First-principles data

Compound; Space group; Case; Method; Remark; Result
OH-terminated amorphous SiO₂ (4.1 OH nm⁻²); -; "reaction [C4H9O3P]H* + Hf(OtBu)4 → [C4H9O3P]Hf(OtBu)3* + tBuOH (Hf(OtBu)4 = tetrakis(tert-butoxo)hafnium) at a full inhibitor layer of butylphosphonic acid (bound by BuPO3H2 + OH* → PC4H10O3* + H2O; 3.4 per nm²), less one molecule per cell,, 1.45 nm² cell, gas at 10 Pa"; transition-state theory on rev-vdW-DF2//r2SCAN+rVV10; "not checked against measurements; a chelated product may be lower; an upper limit; one patch of a glass that a learned potential made; the slab has a lower form; with estimated vibrations"; "log10(r_net / s⁻¹) per site at 150 °C, competing reactions neglected 4.1; log10(r_net / s⁻¹) per site at 250 °C, competing reactions neglected 4.0; log10(r_net / s⁻¹) per site at 350 °C, competing reactions neglected 3.9"
gas-phase SiH₃⁺ formation via e⁻ + Hf(SiH₃)Cl₃ → HfCl₃ + SiH₃⁺ + 2e⁻; -; -; PBE0-D3(BJ)//ωB97X-D3(BJ); not checked against measurements; reaction threshold energy from thermochemistry at 0 K 10.84 eV
bare W(110) slab; -; "Mo(CO)6 adsorbed on a full inhibitor layer of aniline (bound by aniline → C6H6N* + ½ H2; 2.0 per nm²), less one molecule per cell,, 1.48 nm² cell"; r2SCAN+rVV10; the adsorbed molecule has taken so much charge that it has all but reacted; "nearest-neighbour distance from the molecule's C to surface W 2.12 Å; precursor Mo height relative to the top of the undisturbed layer (highest heavy atom) 0.2 Å; Bader net charge of the adsorbate -3.68 e"
gas-phase ion-pair formation e⁻ + GeMe(OH)2 → GeMe(OH)⁺ + OH⁻ + e⁻; -; -; CCSD(T)//ωB97X-D3(BJ); not checked against measurements; reaction threshold energy from thermochemistry at 0 K 9.50 eV
Al₃Sc; Pm3̄m, no. 221; isolated [100] wire in vacuum, 1.3 nm in diameter,, 32 atoms per repeat, as Al24Sc8; r²SCAN; not checked against measurements; "energy ΔE above the bulk crystalline phase (T = 0 K) 0.546 eV atom⁻¹; surface excess energy based on nominal area at 0 K 1.67 J/m^2"
ZnO (wurtzite, [V_O] = 2.08% of O sites, uncompensated); -; stress-free, Zn48O47 cell, uniform polarization reversal through the layered hexagonal structure; HSE06 on r2SCAN+rVV10 geometries; not checked against measurements; polarization reversal barrier 131.9 meV per formula unit
AlN(101̄0) fully covered with Al–NH₂ and N–H groups (one adsorbate per top-layer Al or N); -; band of the N-H stretch of hydrogen-bonded NH bonded to Al and Hf (one mode per cell) at the reacting site after the step N-H* + HfCl4 → N-HfCl3* + HCl, 0.9 nm² cell; GGA-PBEsol; the product may have lower forms; mean bond length ⟨r⟩ of the stretching bonds 1.052 Å
amorphous Ni60Nb40; -; without spin; PBEsol on rescaled r2SCAN cells; "not checked against measurements; a learned potential made the glass"; density 9.04 g/cm3
InGaZnO₄ with an amorphous structure; -; "Ga atom (bonded to 4 O; 3.23 Å from the defect) at interstitial H (charge -1; as H on metal; nearest metals Zn at 1.7 Å, Ga at 1.7 Å, Zn at 2.7 Å, Ga at 3.2 Å and Ga at 3.2 Å)"; HSE06 on r2SCAN geometries; "such values missed their lab check; a learned potential made the glass; usually not the lowest form at this charge; the sign means little, as η is near 1"; ⁷¹Ga QCC (C_Q) 11.5 MHz
rutile SnO₂; -; Al in an interstitial position (Alᵢ), with the pure elements as reservoirs; r2SCAN with HSE06 band edges; "a lower state may be missing; an unsure finite-size correction; not checked against measurements"; "formation energy for E_F in the middle of the band gap -5.14 eV; most stable charge state with the Fermi level at midgap 3 e"
dissociation of adsorbed Al(CH₃)Cl into adsorbed Al(CH₃) and Cl on the Al/Ni-terminated NiAl(110) surface; -; -; harmonic transition-state theory on r2SCAN+rVV10//rev-vdW-DF2; "the same calculation in rev-vdW-DF2 missed its lab check on barriers; no saddle was found on the path"; "log10 of the forward rate coefficient in s⁻¹ at 200 °C 9.9; log10 of the forward rate coefficient in s⁻¹ at 300 °C 10.6; log10 of the forward rate coefficient in s⁻¹ at 400 °C 11.1"
MoSi2; I4/mmm; off-center N on Si's site; r2SCAN + defect scattering theory; "not checked against measurements; only the initial slope, as a whole at.% may add far less; may not be converged with the cell's size"; "orientationally averaged specific residual resistivity (dilute limit) 24.6 μΩ cm per at.%; Δρ_0,a/c in the dilute limit 28.1 μΩ cm per at.%; specific residual resistivity along the c axis (dilute limit) 17.5 μΩ cm per at.%"
hexafluoroacetylacetone (enol) adsorbed on bare bixbyite Y2O3(111); -; coverage 0.52 per nm², reacted: split into C5HO2F6 (on Y) and H (on O), 1 O-H bond opened; RPBE-D3//r2SCAN+rVV10; "not checked against measurements; other products may be lower"; energy change on reactive adsorption of the gas-phase molecule (negative if exothermic) -3.22 eV
TiN; Fm3̄m, no. 225; freestanding 1.83-nm-thick (111)-oriented thin film, 15 atomic layers, both faces Ti-terminated, 300 K, current along [1-21]; PBEsol on rescaled r2SCAN geometries; not checked against measurements; "G_ball/W (ΔE_F = -0.2 eV) 15.2 G₀/nm; G_ball/W (ΔE_F = -0.1 eV) 14.8 G₀/nm; G_ball/W (ΔE_F = +0.1 eV) 16.0 G₀/nm; G_ball/W (ΔE_F = +0.2 eV) 16.2 G₀/nm"
HfO₂ (polar orthorhombic Pca2₁) doped with Cd on 3.12% of the cation sublattice and charge-balanced by vacancies on 1.56% of O sites; -; stress-free, one quasi-random Hf31CdO63 cell, uniform polarization reversal through the tetragonal structure; r²SCAN; not checked against measurements; "polarization reversal barrier 67.2 meV per formula unit; end-point energy difference of the switching path (final minus initial) at fixed dopant arrangement 12.0 meV per formula unit; half the switched polarization along c 48.3 μC cm⁻²"
Ge; -; H on a lattice site (H_Ge); HSE; "an unsure finite-size correction; may be too deep; a charge may not be stable; this method missed its lab check on levels"; PL FWHM (300 K, hole capture, initial charge -2) 0.18 eV
near-interface V_N, Si₃N₄ on the polar faces of GaN; -; 4.0 Å into the amorphous Si3N4 from interface 2, the N face, (000-1), of GaN against Si3N4, at a site bonded to 3 Si, Fermi level at the VBM of GaN, against N2 molecules; HSE; "one site in one model; the defect moves or rebonds away from this site; not checked against measurements"; formation energy for a defect charge of -1 5.47 eV
polar Pca2₁ phase of ZrO₂ with 6.25 cat.% In and 6.25 cat.% Ta; -; stress-free, one quasi-random Zr28In2Ta2O64 cell; r2SCAN+rVV10; -; "average effective coordination number of O 3.4; average bond distance of O to its bonded neighbors 2.138 Å"
formation of the WF⁺/Cl⁻ ion pair in electron collisions with free WFCl molecules; -; -; r2SCAN-D4//ωB97X-D3(BJ); "not checked against measurements; a ground state's spin is unsure"; reaction threshold energy from thermochemistry at 0 K 9.00 eV
aqueous cleavage of the Si-N bond of Si(NH2)2F-NHSiH3 (a cluster model of silicon nitride) by water (helped by NH4⁺); -; 3 further explicit waters, etchant at 1 mol/L, associative path; LC-ωPBE-D3(BJ)/SMD//B3LYP-D4; "this method missed its lab check; ωB97M-V's Si-N barriers are far below those from measured etch rates"; "ΔG‡ at 25 °C (maximum rise in G from the reactants or any prior minimum) 47.8 kJ mol⁻¹; log10(k_Eyring/s⁻¹) per bond at 25 °C with 1 mol/L etchant 4.4"
CaTiO₃-based perovskite alloy with 4 Y on the Ca sublattice and 4 Al on the Ti sublattice per 8 formula units; -; one quasi-random cell, stress-free, space group P1, pseudocubic axes a ≤ b ≤ c; r2SCAN+rVV10; "not checked against measurements; the perovskite cell's tilts and polarity may come from its cation order; includes local shifts around the defects"; "average polar displacement of Ti along a 0.012 Å; polar displacement parallel to b averaged over titanium sites 0.019 Å; mean Ti polar displacement along the c axis 0.010 Å"
HfN; Fm3̄m, no. 225; random substitution of nitrogen by boron, 12.0 per 100 lattice sites, or 24% of the N sites, atoms at rest, averaged over directions; r2SCAN + Kubo-Greenwood on PBEsol geometries; not checked against measurements; "residual electrical resistivity 25.7 micro-ohm cm; ratio of residual resistivity ρ_0 to defect content 2.1 μΩ cm per % of sites"
amorphous In-Ga-Zn-O (In:Ga:Zn = 5:1:3); -; In atom (bonded to 6 O at 2.08 to 2.54 Å), defect-free, quenched sample 3; LAK on r2SCAN geometries; "such values missed their lab check, which had only other elements; a learned potential made the glass"; ¹¹⁵In NQCC (C_Q) 266 MHz
V_O with added F near the a-HfO₂/a-InGa₃Zn₂O₈ interface; -; 2.5 Å into the amorphous InGa3Zn2O8 from interface 1; HSE; "one site in one model; not checked against measurements"; "detachment energy of fluorine as a free atom, with the charge state staying at +1 5.38 eV; binding energy of F relative to a free F atom (positive if bound), Fermi level at the CBM of amorphous InGa₃Zn₂O₈ 4.84 eV"